Simulation summary

Formula	Space group	System	Functional	Remark	Result
one Zn atom on substrate-free monolayer 1H-MoS₂ with a Mo-centred vacancy including three of its first-shell S atoms (cut from the top face)	-	-	RPBE on r²SCAN+rVV10 geometries	the same calculation in r2SCAN+rVV10 missed its lab check	Eb at the lowest-energy site, relative to the free atom (positive = bound) 0.82 eV; energy at the most stable site relative to an adatom on the pristine sheet -0.97 eV
Ti(NH)F adsorbed on the N/Ti termination of TiN(100)	-	-	optB88-vdW//rev-vdW-DF2	the same calculation in rev-vdW-DF2 missed its lab check	formation energy referenced to solid Ti and gas-phase HF, NH₃ and H₂ -2.65 eV
unmodified anatase TiO₂(101)	-	etch step *TiCl + HCl(g) → *TiCl-Cl + H (on 1 O) (HCl splitting its H-Cl bond; once the site has reacted with 1 HCl), periodic surface cell, 1.16 nm² in area	HSE06-D3(BJ)//r²SCAN+rVV10	not checked against measurements; a higher saddle may lie on the way; other bonds change too; the product isn't quite the equation's; the saddle covers only a later part of the step; the saddle covers only part of the step	reverse activation barrier, Ea,rev 0.55 eV
a-InGaZnO (In:Ga:Zn = 1:3:2)	-	O atom (bonded to 2 Ga and 1 Zn; 3.05 Å from the defect) at an O vacancy (charge +2; the missing O was bonded to 1 In and 2 Ga; nearest metals Ga at 2.3 Å, In at 2.3 Å, Ga at 2.8 Å, Ga at 3.2 Å and Ga at 3.2 Å)	HSE06 on r²SCAN geometries	such values missed their lab check; a learned potential made the glass; the sign means little, as η is near 1	¹⁷O C_Q 4.54 MHz
CH₃C(CH₃)NH* → CH₃C(CH₃)N* + H* on Mo(110)	-	-	optB88-vdW//rev-vdW-DF2	the same calculation in rev-vdW-DF2 missed its lab check	forward barrier Ea,fwd, referenced to the adsorbed reactant 0.60 eV; energy of the activated complex relative to the reactant in the gas phase -1.48 eV
amorphous HfO₂ with 6.7 OH per 100 Å² of surface	-	reaction [C5H7O2]* + HfCp2Me2 → Me* + [C5H7O2]Hf(C5H5)2Me* (HfCp2Me2 = bis(cyclopentadienyl)dimethylhafnium) at a full inhibitor layer of acetylacetone (enol) (bound by Hacac + OH* → C5H7O2* + H2O; 3.3 per nm²), 1.19 nm² of surface per supercell	r²SCAN+rVV10	not checked against measurements; a product has no bond to the surface, and might desorb; one patch of a glass that a learned potential made	ΔE_rxn (separated reactants → adsorbed products) -0.09 eV
amorphous In-Ga-Zn oxide (In:Ga:Zn = 1:1:2)	-	O atom (neighbours Zn at 1.90 Å (which has 5 O), In at 2.04 Å (5 O), In at 2.09 Å (6 O)), defect-free, quenched sample 1, rearranged to a lower form, 1 eV broadening, energy scale calibrated to ZnO's measured peak	r²SCAN with a full core hole	such values missed their lab check; a learned potential made the glass	O K-edge absorption threshold (taken at a cross-section of 0.25 Mb) 531.19 eV; center of mass of the O K-edge XAS spectrum between 528 and 548 eV 538.54 eV; X-ray absorption peak energy Ep (O K edge, 1st of 4 peaks) 533.1 eV; E_peak (O K-edge XAS, 2nd of 4 peaks) 538.0 eV; energy position of peak 3 of 4 in the O K-edge absorption spectrum 542.8 eV; O K-edge XANES peak energy (peak 4 of 4) 544.7 eV
H/Si(110) (H-capped everywhere but the reacting site)	-	band of the Si-H stretch of SiH3 bonded to Si (one mode per cell) at the reacting site before the step SiH3* → SiH* + H2(g) (at two bonded surface atoms (Si-SiH3 and Si-H)), computational cell 1.3 nm² in area	PBEsol	-	average length of the stretching bonds 1.496 Å
an O vacancy near the interface of amorphous ZrO2 on amorphous Al2O3	-	0.9 Å into the amorphous Al2O3 from interface 1, at a site bonded to 2 Al + 1 Zr	TASK	one site in one model; includes a wider rearrangement of the stack; not converged with the cell's size; a lower structure may be missing; the same calculation in HSE06 missed its lab check	effective electron correlation energy, U_eff, of the defect in charge state +1 -0.05 eV
aqueous-phase H₃O⁺-promoted hydrolysis of the Si–O linkage in a Si(NH₂)₃-OSiH₃ cluster representing silicon oxynitride	-	1 M etchant, 3 more waters treated explicitly, associative channel	LC-ωPBE-D3(BJ)/SMD//B3LYP-D4	this method missed its lab check	Gibbs free energy of the reactant complex relative to the separated reactants at 25 °C -20.6 kJ mol⁻¹; free energy of the Si–O bond-forming transition state TS1 relative to the isolated reactants at 25 °C 1.7 kJ mol⁻¹; ΔG(INT1, adduct) at 25 °C relative to separated reactants -28.3 kJ mol⁻¹; ΔG‡ of TS2 (3 H transfers) measured from the separated reactants at 25 °C -2.8 kJ mol⁻¹; Gibbs free energy of the second intermediate (adduct) relative to the separated reactants at 25 °C -82.3 kJ mol⁻¹; Gibbs free energy of the third transition state (Si–O bond formation with 2 H transfers) relative to the separated reactants at 25 °C -21.6 kJ mol⁻¹
decomposition of adsorbed Al(C₂H₅)₂Cl to adsorbed Al(C₂H₅)Cl and adsorbed C₂H₅ on Al/Co-terminated CoAl(110)	-	-	r²SCAN+rVV10//rev-vdW-DF2	this method puts whole depositions too far uphill; the slab's lower magnetic state isn't used	energy change of the surface reaction, each species adsorbed on its own -0.72 eV
amorphous-phase InGaZnO₄	-	Ga atom (neighbours O at 1.91, 1.93, 1.96 and 2.17 Å; H at 1.67 Å; nearest metal Ga at 3.10 Å; 1.67 Å from the defect) at an O vacancy holding one H (charge +1; as H on metal; the missing O was bonded to 1 In, 1 Ga and 1 Zn; nearest metals Ga at 2.0 Å, In at 2.3 Å, Zn at 2.5 Å, Ga at 2.8 Å and Ga at 3.2 Å)	LAK ΔSCF on r²SCAN geometries	not checked against measurements; a learned potential made the glass; without the cell's charged background, about 0.2 eV higher per unit of positive charge	Ga 2p core-level binding energy shift relative to the Ga average in the defect-free film 0.56 eV
monoclinic ZrO2	P21/c	interstitial C, charge +3, spin 1/2, about C1 symmetry, nucleus: Zr with 7 O at 2.03 to 2.25 Å and 1 C at 2.65 Å, 2.65 Å from the atom with the most spin	HSE06	this charge is never the stable one; the sign means little, as η is near 1	quadrupole interaction constant eQV_zz/h for zirconium-91 -35.9 MHz; asymmetry parameter η 0.99
individual Pt atom on a free-standing 1H-MoSe₂ membrane with a hole of one Mo atom and the six Se atoms bonded to it	-	where the adatom comes to rest	r²SCAN+rVV10	-	q_Bader(Pt) -0.80 e; m_Hirshfeld(Pt) 0.00 μ_B; total spin magnetic moment 0 μ_B; nearest-neighbour Pt–Mo distance 2.53 Å
F-43m 3C-SiC with Ga impurities filling 3.12% of the C sites (N_Ga = 1.5×10²¹ cm⁻³)	-	regularly spaced neutral dopants, constrained to the pristine r2SCAN cell, no SO coupling	HSE06 on r²SCAN geometries	not checked against measurements	doping-induced shift of the lowest sublevel of the split Ec (minority spin, ↓) -0.120 eV; spectral weight of the lowest component of the split conduction band minimum in the minority-spin channel 31 %; ΔE on doping, 2nd-lowest split CBM level (minority spin) 0.119 eV; minority-spin spectral weight of the second-lowest level of the split conduction band edge 65 %
Ru(0001), with a full layer of H in fcc hollows	-	C atom (in C4H10AlO; bonded to H, O and 2 C) of reacted AlMe2(OiPr) (split into C4H10AlO (on Ru) and CH4 (with H from the slab, with no bond to the surface)), coverage 0.99 per nm²	r²SCAN on r²SCAN+rVV10 geometries	other products may be lower	Q_Bader of C (ground state) 0.55 e; Bader charge on core-ionised C, counting the hole's positive charge -0.55 e; change in adsorbate Bader electron population from the ground state to the core-hole state (overestimates electron transfer) 0.40